Simulation summary

| crystal | symmetry | case | method | remark | result |
|---|---|---|---|---|---|
| HgPdTeO6 | #163 | - | DFT (r2SCAN) | - | EFG V_zz (Hg) -6.79 ×10²¹ V/m²; η_Q(Hg) 0.00; absolute value of the nuclear quadrupole coupling constant of mercury 63.5 MHz; frequency of the uppermost Hg NQR line 31.8 MHz |
| TlFe2SnCl8 | #1 | - | r²SCAN+U+rVV10 | - | electron effective mass along an axis tilted 4 degrees from [1−11] 48 mₑ |
| Ba8IrAu3 | #21 | - | DFT (r2SCAN) | - | EFG V_zz (Ir) -2.12 ×10²¹ V/m²; η_Q(Ir) 0.31; absolute value of the nuclear quadrupole coupling constant of iridium 41.8 MHz; frequency of the uppermost Ir NQR line 21.2 MHz |
| ordered Mg0.2Zn0.8Te | #156 | - | HSE06 with spin–orbit coupling | - | intrinsic carrier density at 900 K 6.9e+13 per cm³ |
| LaHfIr2Al | #119 | 193Ir Mössbauer spectroscopy | DFT (r2SCAN) | - | quadrupolar splitting for Ir -5.03 mm/s; EFG V_zz (Ir) -29.8 ×10²¹ V/m²; η_Q(Ir) 0.77 |
| ordered RbI0.5Br1.5 | #137 | - | r²SCAN+rVV10 shifted to the HSE06 gap | - | refractive index for 589 nm light polarised normal to the c axis 1.65; refractive index n in the crystallographic c direction at λ = 589 nm 5.67 |
| Ta2FeCo3 | R-3m | - | r²SCAN with spin–orbit coupling | - | magnetic anisotropy constant K -4.27 MJ/m³; magnetocrystalline anisotropy (MCA) -0.52 meV per magnetic atom |
| MgFeAl4 | #51 | - | r²SCAN with spin–orbit coupling | - | Fe orbital moment for magnetization along the b axis 0.032 μB; orbital magnetic moment of iron with spins along c 0.024 μB |
| Ag3FeF7 | Cm | - | r²SCAN+U shifted to the HSE06 gap | - | α at 589 nm (direct transitions only) 17 per μm |
| CaAcAgTe3 | #11 | Mn substituting for Ca, growth conditions giving the lowest defect formation energy | r²SCAN+rVV10 with HSE06 band edges | further charges may be stable | formation energy with the Fermi level at midgap 0.36 eV |
| Cu2CdSiSe2S2 | #5 | - | DFT (r2SCAN) | - | Si a-axis RMS displacement at 298 K 0.086 angstrom; square root of the b-axis mean-square displacement of Si at 298 K 0.088 angstrom; rms vibrational amplitude of silicon in the c direction at 298 K 0.088 angstrom; Se a-axis RMS displacement at 298 K 0.104 angstrom; square root of the b-axis mean-square displacement of Se at 298 K 0.099 angstrom; rms vibrational amplitude of selenium in the c direction at 298 K 0.097 angstrom |
| LiY2Si2 | #127 | - | DFT (r2SCAN) | - | EFG V_zz (Si) -2.32 ×10²¹ V/m²; η_Q(Si) 0.97 |
| YFeIr | #74 | - | r²SCAN with spin–orbit coupling | - | magnetic anisotropy constant K 2.33 MJ/m³; magnetocrystalline anisotropy (MCA) 0.76 meV per magnetic atom; μ₀H_a 9.7 T; κ (magnetic hardness) 2.83; theoretical limit of the magnetic energy product (BH)_max 73 kJ/m³ |
| La6AuIn3 | #58 | - | DFT (r2SCAN) | - | EFG V_zz (Au) 49.1 ×10²¹ V/m²; η_Q(Au) 0.02; absolute value of the nuclear quadrupole coupling constant of gold 650 MHz; frequency of the uppermost Au NQR line 325 MHz |
| SrEuMnO4 | #107 | - | r²SCAN+U | - | mean Sr Bader volume 15.7 Å3; mean Eu Bader volume 16.4 Å3; mean Mn Bader volume 6.8 Å3; mean O Bader volume 12.9 Å3 |
| Sr2PdZn3 | #25 | - | DFT (r2SCAN) | - | T_vis of a 10 nm film 40 % |